{"formula": "Pb4TeS3", "sg": "Pm-3m, no. 221", "xc": "HSE06", "remark": "doubtful: it includes the strain energy of another functional's geometry", "energy of mixing from PbS and PbTe in the Fm-3m structure [meV/atom]": 76.39}